Computed values

When trigonal TiLuSbO₆ (P312) is calculated with r²SCAN+D3(BJ) (remark: without LO-TO splitting), the top optical phonon is 699 cm-1.
We ran hybrid DFT (HSE06) on trigonal Ta₂Li₂SeS₃ (P3m1) (uniaxially strained by +1.5% along [11̄00], zero transverse strain) and found that its theoretical smallest direct gap is 1.630 eV.
When tetragonal cesium tin chloride (CsSnCl₃) (I4/mcm) (at the lattice parameters of CsSnBr₃) is calculated with DFT-PBEsol, the theoretical band gap is 1.17 eV. Experimentally, unstrained CsSnCl3 (phase not stated) has a band gap of 2.8 eV.
We ran MACE-MPA-0 (machine-learned potential) on monoclinic lutetium tungsten oxide (LuWO₄) (P2/c) ((010) in-plane biaxial strain of +0.8%) and found that its energy relative to the unstrained cell is 1.204 meV/atom and its mean in-plane stress, positive in tension is 2.051 GPa.
When monoclinic lithium barium strontium phosphide (Li₄BaSr₃P₄) (C2/m) is calculated with DFT (LDA), the theoretical band gap is 0.98 eV.
When rhombohedral Nb-Ga-Al compound Nb₂GaAl₃ (R3̄m) (at 3 gigapascals) is calculated with BEEF-vdW, the density of states within about 0.2 eV of the Fermi level is 0.581 states/eV per atom.
We ran DFT-PBEsol on tetragonal barium cobalt gold nitride (Ba₂CoAuN) (P4/mmm) (at 4.5 gigapascals) and found that its density of states within about 0.2 eV of the Fermi level is 0.426 states/eV per atom.
We ran r²SCAN+D3(BJ)-ATM on orthorhombic Be₂Na₂AsP (Imma) and found that its volume is 16.1 Å³/atom.